Simulation summary

| Compound | Theory | Interface dipole [eV] |
|---|---|---|
| AcH2(110) [Fm-3m] grown on MgGeP2(001) [I-42d] | r2SCAN+rVV10 | -2.30 |
| vertical Bi2Te3/SnS2 heterostructure of monolayers | r2SCAN+rVV10 | -0.133 |
| HfO2(010) [Pbca] grown on BaSb2O6(10-11) [P-31m] | r2SCAN+rVV10 | 1.10 |
| Cmcm Pd3S(001) on Pmc21 AlGaN2(100) [wurtzite (11-20)] | r2SCAN+rVV10 | 0.60 |
| Mo(100) [Im-3m] grown on In2O3(100) [Ia-3] | r2SCAN+rVV10 | -1.25 |
| Sb2TeSe2(0001) [R3m] grown on SnSe(100) [Pnma] | r2SCAN+rVV10 | -0.04 |
| NbP(001) [I4_1md] grown on GaN(10-10) [P6_3mc] | r2SCAN+rVV10 | 0.11 |
| NbP(001) [I4_1md] grown on GeS(001) [Pnma] | r2SCAN+rVV10 | 0.06 |
| BaSrTi2O6(100) [I4mm] [perovskite (110)] grown on GaN(110) [F-43m] | r2SCAN+rVV10 | -0.90 |
| MoO2(010) [P2_1/c] grown on SiO2(101) [I-42d] | r2SCAN+rVV10 | 0.82 |
| AuSn(0001) [P6_3/mmc] grown on CdSe(111)A [F-43m] | r2SCAN+rVV10 | -1.11 |
| I41md NbP(001) on P-43m Cu3NbS4(100) | r2SCAN+rVV10 | -0.64 |